* Mn substituting for Al at the Σ3 (111)[1-10] symmetric tilt grain boundary in CsCl-type IrAl, one solute atom per 0.62 nm²: r2SCAN meta-GGA (remark: not checked against measurements; the fracture surfaces are metastable) Rice-Wang change in work of separation per solute atom, solute at its most stable site on either fracture surface (negative if embrittling) 0.28 eV, change in ideal work of separation per area, solute in its most stable free-surface site on either side 0.07 J/m^2, E_seg^FS (substitutional in bulk IrAl → lowest-energy site on either fracture surface, negative = bound) 0.21 eV
* carbon interstitial at the coincident-site interface joining the tetragonal polymorph of WSi₂(110) to the N-terminated TiN(111) face, 0.71 nm² of interface per solute atom, surface cell ratio 4:9, relative rotation 0.2°, residual TiN strain 1.2% / 0.4%: DFT (PBEsol) (remark: the same calculation in r2SCAN missed its lab check; an idealized interface, with no sites tried inside the TiN) Rice-Wang change in work of separation per solute atom, solute on the TiN fracture surface (negative if embrittling) -0.67 eV
* Pt at the (10-12)[1-210] symmetric tilt grain boundary in hcp Ru, one solute atom per 0.69 nm²: DFT (PBEsol) (remark: only its sign in r2SCAN was checked against measurements) Rice-Wang change in work of separation per solute atom, solute left in its as-cleaved position (negative if embrittling) -0.26 eV
* Th at the coincidence interface of Ir(111) with Ti(0001), one solute atom per 1.02 nm², matched at 16:13 surface cells, rotated by 13.9°, Ti strained by 2.7% and 2.7%: r2SCAN meta-GGA (remark: this method missed its lab check; an idealized interface, with no sites tried inside the Ti; the interface's composition is only metastable; a lower structure may exist; the conductor would break within itself first) Rice-Wang ΔW_sep per solute, solute retained on the cleaved Ir surface (< 0 embrittling) -3.56 eV, ΔW_sep (solute on the Ir fracture surface) -0.56 J/m^2
* Cl_Sc at the Σ5 (310)[001] STGB in L1₂ Al₃Sc, area per solute atom of 1.06 nm²: r2SCAN meta-GGA (remark: not checked against measurements) Rice-Wang change in work of separation per solute atom, solute left in its as-cleaved position (negative if embrittling) -2.72 eV, segregation-induced change in ideal work of fracture per unit area, solute staying at its as-cleaved site -0.41 J/m^2, free surface segregation energy E_seg (bulk Al₃Sc substitutional reference, solute not moved from its as-cleaved site, exothermic negative) -4.68 eV
* W at the Σ3 (112)[1-10] symmetric tilt grain boundary in fcc Rh, one solute atom per 0.71 nm²: RPBE (remark: only its sign in r2SCAN was checked against measurements) Rice-Wang change in work of separation per solute atom, solute at its most stable site on either fracture surface (negative if embrittling) -0.28 eV
* Ta segregant at the Σ3 (111)[1-10] STGB in bcc Mo, area per solute atom of 0.69 nm²: r2SCAN meta-GGA (remark: only its sign was checked against measurements) Rice-Wang change in work of separation per solute atom, solute at its most stable site on either fracture surface (negative if embrittling) -0.09 eV, change in ideal work of separation per area, solute in its most stable free-surface site on either side -0.02 J/m^2
* oxygen incorporated interstitially at the coincidence phase boundary between (111)-oriented CoSi₂ and (111)-oriented cubic (3C) SiC with each terminated by Si, 1.10 nm² of interface per solute atom, surface cell ratio 9:13, relative rotation 13.9°, residual SiC strain 1.5% / 1.5%: r2SCAN meta-GGA (remark: this method missed its lab check; an idealized interface, with no sites tried inside the SiC) Rice-Wang change in work of separation per solute atom, solute on the CoSi₂ fracture surface (negative if embrittling) 0.33 eV, solute-induced change in the work of separation per unit area, with the solute left on the CoSi₂ fracture surface 0.05 J/m^2
* tantalum at the coincidence-lattice interface of copper (111) with the (0001) face of β-phase Si₃N₄, 0.50 nm² of interface per solute atom, surface cell ratio 9:1, relative rotation 0°, residual Si₃N₄ strain -0.3% / -0.3%: RPBE (remark: the same calculation in r2SCAN missed its lab check; an idealized interface, with no sites tried inside the Si3N4; the fracture surfaces are metastable; the conductor would break within itself first; includes a transfer of charge that parted faces wouldn't have) Rice-Wang change in work of separation per solute atom, solute on the Si₃N₄ fracture surface (negative if embrittling) -0.63 eV
* Ta solute at the Σ5(310)[001] STGB in fcc Cu, area per solute atom of 0.81 nm²: r2SCAN meta-GGA (remark: only its sign was checked against measurements) Rice-Wang change in work of separation per solute atom, solute at its most stable site on either fracture surface (negative if embrittling) 0.76 eV, change in ideal work of separation per area, solute in its most stable free-surface site on either side 0.15 J/m^2
* interstitial H in the Σ9 (221)[1-10] symmetric tilt GB of CsCl-structure RuAl, area per solute atom of 0.80 nm²: RPBE (remark: not checked against measurements) Rice-Wang change in work of separation per solute atom, solute at its most stable site on either fracture surface (negative if embrittling) -0.66 eV
* bismuth at the coincidence interface joining Cu(111) to a graphene bilayer, area per solute 0.66 nm², commensurate at 12:13 surface cells, twist angle of 16.1°, in-plane strains of -1.5% and -1.5% in the graphene: r²SCAN+rVV10 (remark: the same calculation in r2SCAN missed its lab check; an idealized interface, with no sites tried inside the graphene) Rice-Wang ΔW_sep per solute, solute retained on the cleaved Cu surface (< 0 embrittling) -0.61 eV, ΔW_sep (solute on the Cu fracture surface) -0.15 J/m^2